Ca interstitial in hydrogenated amorphous silicon (a-Si:H, 10 at.% H) (q = 0, average of the lowest-energy sites of the cells) was studied in r2SCAN meta-GGA (remark: a learned potential made the glass), where its total magnetization equals 0.0 Bohr magnetons. Pca2₁ HfO2:N (3.12% anion-site substitution, 1.56% of O sites vacant for charge compensation) ((001) film, ε_biaxial = 0%, Hf32O61N2 per cell, monodomain, long axis ∥ x_1, P (vs. fluorite) along +x_3) was studied in r2SCAN meta-GGA (remark: not checked against measurements), where its piezoelectric constant e33 equals -0.98 C/m2, its piezoelectric constant e31 equals -1.56 C/m2, its piezoelectric constant e32 equals -1.28 C/m2, its piezoelectric constant e15 equals -0.22 C/m2 and its piezoelectric constant e24 equals 0.61 C/m2. An In atom (neighbours O at 2.08, 2.21, 2.25, 2.26 and 2.53 Å; nearest metal Zn at 2.81 Å; 1.16 Å from the defect) with the most spin in its sphere at an O vacancy with one H 2.8 Å away (charge 0; as H on metal; the missing O was bonded to 2 In, 1 Ga and 1 Zn; the metals nearest to the vacant site are In at 1.2 Å, Zn at 1.9 Å, Ga at 2.5 Å, In at 3.2 Å and Zn at 3.4 Å) in amorphous In-Ga-Zn oxide (In:Ga:Zn = 1:3:6) was studied in r2SCAN meta-GGA (remark: a learned potential made the glass; it may ionize in a larger cell; this form is never the stable one in HSE06), where its l = 0 component of the spin population in the atom's PAW augmentation sphere equals 0.130 electrons, its p component of the local spin magnetization in the PAW sphere equals 0.061 electrons and its local d spin magnetization in the PAW sphere equals 0.004 electrons. the reaction H2* → 2 H* on Ru/Si-terminated CsCl-type RuSi(110) precovered with 14.4 Si per nm² (0.97 nm² cell) was studied in rev-vdW-DF2, where its d(H–H) at the saddle point for the bond being cleaved equals 0.91 Å, its ν_imag of the transition state (magnitude, slab frozen) equals 658 1/cm, its total net Bader charge of the adsorbed species in the TS geometry equals -0.26 e and its ZPE correction to the forward barrier equals 0.01 eV. Within r2SCAN+rVV10, Pca2₁ ZrO2 with Y on 6.25% and Mo on 3.12% of the cation sites (zero external stress, random alloy modelled by one Zr29Y2MoO64 SQS) is found to have a mean Z* of Y of 4.06 e, a mean Z* of Zr of 5.39 e, a mean Z* of Mo of 6.41 e and a mean Z* of O of -2.67 e. An S atom (bonded to 3 F, and to O of the surface) of intact adsorbed SF4 on hydroxylated monoclinic HfO2(-111), with 2.3 terminal OH and 2.3 bridging OH per nm² (coverage 0.76 per nm²) was studied in r2SCAN+rVV10 (remark: partly dissociated, with a bond stretched by over 18%; at best metastable, as a reacted form is lower), where its minimum bond distance r_min(S–F) equals 1.55 Å, its largest bonded S–F distance equals 1.60 Å, its S–O bond length to the surface equals 2.04 Å and its Δz above the uppermost heavy atom of the adsorbate-free surface equals 1.5 Å. An O atom (neighbours Ga at 1.89 Å (which has 4 O), Ga at 1.95 Å (5 O), Ga at 2.13 Å (5 O), In at 2.64 Å (6 O); 1.8 Å from the defect) at an O vacancy (charge +2; the missing O was bonded to 3 Ga; nearest metals Ga at 1.9 Å, Ga at 1.9 Å, Ga at 2.0 Å, Ga at 3.5 Å and Ga at 3.6 Å) in a-InGaO (In:Ga = 1:5) was studied in r2SCAN with a full core hole (remark: such values missed their lab check; a learned potential made the glass), where its E_onset(with defect) − E_onset(without defect) for the same atom's O K-edge absorption equals 0.04 eV and its defect-induced shift of the same atom's O K-edge absorption centroid equals -0.47 eV. a single H adatom on uncoated NiAl(110) was studied in r2SCAN+rVV10 (remark: this method missed its lab check on barriers), where its hopping diffusion barrier E_hop along the lowest-barrier direction equals 0.228 eV and its hopping diffusion barrier along the second easiest direction equals 0.785 eV. The Si_N–C_N center in beta-Si3N4 (lowest-energy structure taken separately for each charge) was studied in DD-r2SCAN (remark: not checked against measurements), where its V_rel (q = 0) equals 18.3 Å3, its dE_f/dε for biaxial strain in the (001) plane, tension positive, q = 0 equals -775 meV/% and its strain derivative of the defect formation energy under uniaxial tension along [100], charge state 0 equals -223 meV/%. Within DD-r2SCAN, the Si_Ga–N_As center in GaAs (lowest-energy structure taken separately for each charge) is found to have a lowest principal value of the defect elastic dipole, q = -1, Fermi energy at the valence-band maximum (expansion positive) of -20.1 eV, a middle eigenvalue of the elastic dipole tensor, charge state -1, E_F at the valence band maximum (positive for lattice expansion) of -15.5 eV and a P_max(q = -1, E_F = E_VBM), largest eigenvalue of the elastic dipole tensor (positive = expansion) of 1.7 eV. Within r2SCAN meta-GGA, an O atom (bonded to 2 In and 2 Zn; to 2 In, 1 Ga and 1 Zn without the defect; 3.04 Å from the defect) at an O vacancy holding one H (charge +1; as H on metal; the missing O was bonded to 2 Ga and 1 Zn; nearest metals Ga at 1.7 Å, Zn at 2.1 Å, Ga at 2.8 Å, Zn at 2.9 Å and In at 3.4 Å) in amorphous In-Ga-Zn oxide (In:Ga:Zn = 2:1:2) (remark: such values missed their lab check; a learned potential made the glass; includes a lasting rearrangement of the glass) is found to have a ¹⁷O quadrupolar coupling constant C_Q of 2.59 MHz and an EFG asymmetry parameter η of 0.80. The O atom (of those within 4 Å) whose 1s level changes most at an O vacancy (charge 0) in amorphous 1:1:2 indium-gallium-zinc oxide was studied in r2SCAN with a full core hole (remark: such values missed their lab check; a learned potential made the glass; some sites may ionize in a larger cell; some sites aren't minima in HSE06; some sites include a lasting rearrangement of the glass), where its O K-edge XAS centroid shift std. dev. (1σ, 32 sites) equals 0.24 eV, its ⟨ΔE_centroid⟩ (O K-edge XAS, same atom with defect minus without, mean over the 4 sites bonded to 2 Ga and 1 Zn) equals 0.22 eV, its ⟨ΔE_centroid⟩ (O K-edge XAS, same atom with defect minus without, mean over the 3 sites bonded to 1 Ga and 3 Zn) equals -0.15 eV, its O K-edge XAS centroid shift versus the same atom in the defect-free cell, averaged over 3 sites with 1 In, 1 Ga and 1 Zn neighbours equals 0.15 eV, its O K-edge XAS centroid shift versus the same atom in the defect-free cell, averaged over 7 sites with 1 In, 1 Ga and 2 Zn neighbours equals -0.11 eV and its ⟨ΔE_centroid⟩ (O K-edge XAS, same atom with defect minus without, mean over the 3 sites bonded to 1 In and 3 Zn) equals 0.08 eV. V_O with added N near the a-HfO2/a-SiO2 interface (model 2) (0.3 Å deep in a-HfO2, measured from interface 1) was studied in HSE06 hybrid DFT (remark: one site in one model; the glass itself may hold the carrier; the passivant doesn't stay bonded at the defect; includes a wider rearrangement of the stack; its depth differs with its charge; this method missed its lab check), where its (+5/+4) charge transition level above the a-HfO2 VBM equals 0.77 eV. The H_i–Sc_Ga center in GaN (in the q = +1 charge state) was studied in r2SCAN meta-GGA, where its Bader charge of one N atom 0.6 Å from the defect center equals -1.63 e, its ⟨q_Bader⟩ over 3 Ga atoms at 2.2 Å from the defect centre equals 1.60 e, its ⟨q_Bader⟩ over 3 N atoms at 3.0 Å from the defect centre equals -1.66 e, its Bader charge of one N atom 3.1 Å from the defect center equals -1.62 e, its ⟨q_Bader⟩ over 3 N atoms at 3.2 Å from the defect centre equals -1.61 e and its ⟨q_Bader⟩ over 2 N atoms at 3.3 Å from the defect centre equals -1.61 e. Within PBE0-D3(BJ), the gas-phase reaction CH2CCHCHCHCCH → CH2CCHCCCCH + H2 (remark: not checked against measurements) is found to have a 298 K enthalpy of reaction of 193.1 kJ/mol and a reaction entropy ΔS at T = 298 K and p = 1 bar of 127 J/(mol K). Within DD-r2SCAN, the N_O–Mg_Zn center in InGaZnO4 (P2/m) (ordered-cation cell, O site, neighbours 2 Ga + 2 Zn, d_avg = 2.03 Å, M = 1 μB (q = +2), M = 0 μB (q = +1), metastable at q = +2) (remark: one charge is never the lowest (negative U); the pair isn't bound at some charges) is found to have a mass-weighted lattice relaxation ΔQ between the +2 and +1 charge states of 2.82 amu^½ Å and a max. atomic displacement, +2/+1 of 0.20 Å. An ordered monolayer of the thiol C11H25NS (R-SH → RS* + ½ H2, R = 11-aminoundecyl) on bare Cu(100) surface (packing density 3.94 molecules/nm², 1 per supercell) was studied in rev-vdW-DF2 (remark: this kind of calculation missed its lab check; without the metal adatoms that real thiolates bind), where its monolayer thickness d between the uppermost atoms of the uncoated substrate and of the molecules, neglecting H equals 11.9 Å. Within rev-vdW-DF2, atomic N on the Si-terminated hexagonal MoSi2(10-11) surface (weakest-bound N at 5.6 atoms/nm² (4/cell), most stable site, others still adsorbed) (remark: the layer reconstructs the surface, and other reconstructions may be lower; metastable, as a structure with another adatom moved lies lower) is found to have a maximum displacement of a substrate atom due to all N atoms in the supercell of 1.44 Å and an E_strain of the host lattice (whole cell, due to all N atoms) of 3.81 eV. Within RPBE//rev-vdW-DF2, SiH2I2(a) → SiH2I(a) + I(a) on Si-terminated NbSi2(10-12) predosed to a coverage of 9.1 Cl atoms/nm² (surface cell area 1.53 nm²) (remark: the layer has a lower arrangement that the search missed; the surface itself rearranges; counts from the reactant's rearranged layer; the top may be too high, as its layer is in a higher form than the reactant's; the search may have missed a lower arrangement of the layer; may include a further rebuilding of the surface; it binds differently on the clean surface) is found to have a transition-state energy relative to that on the clean surface, both referenced to the gas phase of 4.61 eV. the aqueous cleavage of the Si-C bond of SiH-CH2 at a corner of the cage Si4(CH2)6, whose other corners bear H (a cluster model of SiC) by acid hydrolysis with H3O⁺ (dissociative mechanism, 3 additional explicit waters, etchant concentration 1 mol/L) was studied in ωB97M-V/C-PCM//B3LYP-D4 (remark: this method missed its lab check; in ωB97M-V/SMD it lies below a neighboring minimum, so is no barrier from that side; probably too high, as the hydronium must stay beside the bond), where its Gibbs energy of the second transition state relative to the separated reactants (Si-C breaks, 25 °C) equals 161.7 kJ/mol. An O atom (bonded to 3 In and 1 Zn; 3.11 Å from the defect) at an O vacancy with one H 3.5 Å away (charge -1; as H on metal; the missing O was bonded to 3 In and 1 Zn; the metals nearest to the vacant site are In at 1.9 Å, In at 2.2 Å, In at 2.2 Å, In at 2.4 Å and Zn at 2.9 Å) in amorphous 4:2:3 indium-gallium-zinc oxide was studied in LAK on r2SCAN geometries (remark: such values missed their lab check; a learned potential made the glass; it may ionize in a larger cell; metals trap two of the electrons, and in HSE06 such forms are almost never as stable as charge +1), where its ¹⁷O quadrupolar coupling constant C_Q equals 2.19 MHz. Within rev-vdW-DF2, the band of the Si-H stretch of SiH bonded to three Si (mixed with the antisymmetric Ge-H stretch of GeH3 bonded to Ge; 2 modes per cell) at the reacting site after the step Ge2H6(g) → GeH3* + GeH3* (at two bonded surface atoms (bare Ge and bare Ge)) on otherwise hydrogen-terminated Si(110) surface (cell area 1.3 nm²) (remark: the product may have lower forms) is found to have a harmonic vibrational frequency (intensity-weighted average) of 2095 1/cm. Within HSE06 hybrid DFT, N3≡Ga• + CH3 near the polar-face Si3N4/GaN interface (Si3N4/GaN interface 1, gallium-polar (0001) orientation of the GaN, 0.6 Å into the GaN) (remark: one site in one model; its depth differs with its charge) is found to have a total spin magnetization in charge state 0 of 0.00 Bohr magnetons. Within LC-ωPBE-D3(BJ)/SMD//B3LYP-D4, the aqueous cleavage of the Si-H bond of SiH(SiH3)2-H (a cluster model of silicon) by HF (no further explicit waters, etchant at 1 mol/L, direct path with no adduct) (remark: this method missed its lab check) is found to have a Gibbs energy of activation at 25 °C taken as the largest increase from the reactants or any preceding minimum of 171.4 kJ/mol and a log10 of the Eyring rate constant per bond (s⁻¹) at 25 °C and 1 M etchant of -17.2.